Simulation summary

1. MgTiZnGa (Pmmm): vdW-DF-cx formation energy from the elements -0.30 eV/atom
2. TiCu7 (Fm-3m): SevenNet-l3i5 (machine-learned potential) formation energy from the elements 0.08 eV/atom
3. In4GaP5 (I-4), -3% uniaxial strain along [100]: HSE calculated E$_g$ 1.50 eV [expt.: unstrained Ga0.2In0.8P (alloy, F-43m): band gap 1.54 eV (single crystal, 300 K, direct, absorption)]
4. Mo$_2$CuRh (I4/mmm): HSE cell volume per atom 13.9 Å3/atom
5. Al$_2$B$_3$N$_5$ (Imm2), at p = 6 GPa: DFT-LDA calculated lowest direct band-gap energy E$_{dir}$ 3.168 eV
6. InGaF$_6$ (R$\bar{3}$): GGA-PBEsol (remark: without LO-TO splitting) top zone-centre optical mode 610 cm-1
7. Ga$_3$NP$_2$ (I$\bar{4}$m2), uniaxial strain ε = -2% along [001]: r²SCAN cell volume per atom 16.8 Å3/atom
8. GaAl5N6 (P3m1), -3% uniaxial strain along [0001], other dimensions held: optB88-vdW calculated E$_g$ 3.12 eV
9. TiMoCN (R$\bar{3}$m): HISS+SOC density of states within about 0.2 eV of the Fermi energy 0.361 states/eV per atom
10. CaAuLi (Imm2), at p = 4.5 GPa: GGA-PBEsol cell volume per atom 19.5 Å3/atom
11. ZrNbTa$_2$Ge$_2$ (P4mm): TM density of states within about 0.2 eV of the Fermi energy 0.439 states/eV per atom
12. LaNi$_4$Ge (Cmmm): HSE wavenumber of the lowest-lying optical phonon at the Brillouin zone centre (negative if imaginary) 87.63 cm-1
13. LiNi2P2 (I4/mmm): GGA-PBEsol wavenumber of the lowest-lying optical phonon at the Brillouin zone centre (negative if imaginary) 166.4 cm-1
14. Ta$_2$Ti$_5$ (I4/mmm): HSE density of states within about 0.2 eV of the Fermi energy 1.447 states/eV per atom
15. Sc$_2$Al$_2$AsS$_3$ (Imm2): PET-OMAD-S (machine-learned potential) formation energy from the elements -1.12 eV/atom
16. RhZn$_2$In (I$\bar{4}$m2): MACE-MPA-0 (machine-learned potential) formation energy from the elements -0.25 eV/atom